According to r2SCAN+U, AgFeSi2O6 (C2/c) has an electron DOS effective mass of 21 m_e, an effective density of states for electrons at T = 300 K of 2.4e+21 per cm³, a separation between the lowest conduction band and the next one of the same spin of 0.00 eV, a mh of 7.9 m_e, a DOS effective mass m*_DOS (holes) of 12 m_e and an effective DOS Nv (T = 300 K) of 1.1e+21 per cm³. At the r2SCAN+rVV10 level, CsCu2I2Br (P2_1/m) shows a principal component of the electric field gradient at the cesium site of 2.72 ×10²¹ V/m², an EFG asymmetry parameter η at the Cs site of 0.32, a Cs quadrupolar coupling constant CQ (absolute value) of 0.225 MHz, a highest zero-field quadrupole resonance frequency of the Cs nuclei of 0.048 MHz, a principal component of the electric field gradient at the copper site of 2.22 ×10²¹ V/m² and an EFG asymmetry parameter η at the Cu site of 0.96. According to r²SCAN, BaNiIn4 (Cmcm) has a calculated band-gap energy of 0.00 eV. According to r²SCAN, AgBiW2O8 (I-4) has an elastic tensor component C16 of 14.7 GPa. At the r2SCAN shifted to the HSE06 gap level, Bi2B8O15 (P-1) shows a photon energy at which the direct absorption coefficient reaches 1 μm⁻¹ of 6.35 eV, a calculated E_onset − Eg of 0.68 eV, a photon energy at which the direct absorption coefficient reaches 10 μm⁻¹ of 6.46 eV, an α_dir(589 nm) of 0.00 per μm and an ideal solar cell efficiency η (thickness L = 0.5 μm, direct absorption) of 0.0 %. According to r²SCAN, La2IrPt4Ga3 (P-4m2) has a Re(ε) at 633 nm of -6.2 and an optical dielectric constant (imaginary part, 633 nm) of 18. At the HSE06 level, Sr2NBr (R-3m) shows a calculated Eg^dir of 2.94 eV and a calculated band gap with SOC of 2.86 eV. At the r²SCAN level, TiRhGa2 (Cmcm) shows a nearest-neighbour bond length d(Rh–Ga) of 2.47 Å and a nearest-neighbour bond length d(Ti–Rh) of 2.63 Å.